Computed values

compound; case; method; remark; O 1s binding energy shift in the initial-state approximation, relative to the O mean in the pristine film [eV]; initial-state oxygen 1s core-electron binding energy minus that of the same atom without the defect [eV]
InGaZnO4 (amorphous, low density, 4.75 g/cm³); "O atom (bonded to 2 In and 1 Zn; 2.16 Å from the defect) at interstitial H (charge +1; as a hydroxyl; nearest metals Ga at 2.4 Å, In at 2.7 Å, Zn at 2.9 Å, In at 2.9 Å and Zn at 3.2 Å)"; r2SCAN; "not checked against measurements; a learned potential made the glass; without the cell's charged background, about 0.2 eV higher per unit of positive charge; with the core hole its sign may differ"; -0.45; 0.52